| Crystal | Theory | Remark | Reaction energy (each species adsorbed separately) [eV] |
|---|---|---|---|
| the reaction SiBr* → Br* + Si* on Si-terminated C54-TiSi2(111) | optB88-vdW//rev-vdW-DF2 | not checked against measurements; the surface itself rearranges | -0.11 |